First-principles data

* gallium arsenide, Ga_As-As_Ga complex, charge -1, spin 1/2, about C3v symmetry, nucleus: As with 4 Ga at 2.45 to 2.46 Å, 3.93 Å from the atom with the most spin, mean of 6 alike: HSE06 (remark: this charge is never the stable one; the isotropic part lacks core polarization; in a test radical the isotropic part was over 25% off the all-electron value) arsenic-75 hyperfine tensor eigenvalue with the smallest absolute value 63.1 MHz, arsenic-75 hyperfine tensor eigenvalue with the middle absolute value 65.0 MHz, ⁷⁵As hyperfine principal component Azz (largest in magnitude) 74.5 MHz